Computed values

Crystal  Symmetry  System  Method  Result  lab value
trigonal LiRhS2  P-3m1  -  DFT (r2SCAN)  lattice constant a 3.563 Å; cell length c 5.717 Å; volumetric mass density 4.597 g/cc; average nearest-neighbor distance 2.452 Å; smallest first-neighbour distance of rhodium 2.393 Å; longest Rh bond length in the first coordination shell 2.393 Å  -
tetragonal Ca2SiTe4  I-42m  -  DFT (r2SCAN)  lattice constant a 7.626 Å; cell length c 10.15 Å; volumetric mass density 3.481 g/cc; average nearest-neighbor distance 2.678 Å; Ca–neighbour distance averaged over the 4 closest atoms 3.073 Å  -
tetragonal CaMg2Cu2  I4/mmm  -  DFT (r2SCAN)  lattice constant a 4.193 Å; cell length c 11.62 Å; volumetric mass density 3.506 g/cc; average nearest-neighbor distance 2.671 Å  -
rhombohedral YHBrI  R3m  -  rVV10  lattice constant a 3.935 Å; cell length c 22.05 Å; volumetric mass density 4.998 g/cc; average nearest-neighbor distance 2.658 Å  -
hexagonal LaAuSi  P63mc  -  DFT (PBEsol)  lattice constant a 4.341 Å; cell length c 8.301 Å; volumetric mass density 8.922 g/cc; average nearest-neighbor distance 2.741 Å  -
CdMg3ZnS2Te3  Cm  -1.6% biaxial strain in the (001) plane  DFT (r2SCAN)  lattice constant a 14.14 Å; lattice parameter b 4.244 Å; cell length c 10.62 Å; volumetric mass density 4.142 g/cc; average nearest-neighbor distance 2.520 Å; smallest first-neighbour distance of tellurium 2.639 Å  -
orthorhombic YAgSe2  P212121  -  DFT (r2SCAN)  lattice constant a 4.244 Å; lattice parameter b 6.820 Å; cell length c 13.78 Å; volumetric mass density 5.906 g/cc; average nearest-neighbor distance 2.751 Å  density = 5.79 g/cm³ (orthorhombic, AgErSe2 type, X-ray density)
orthorhombic Sc3GaN4  Cmmm  ε_biax = -1% in the (010) plane  DFT (r2SCAN)  lattice constant a 6.171 Å; lattice parameter b 9.081 Å; cell length c 3.111 Å; volumetric mass density 4.965 g/cc; average nearest-neighbor distance 2.176 Å; smallest first-neighbour distance of gallium 2.141 Å  -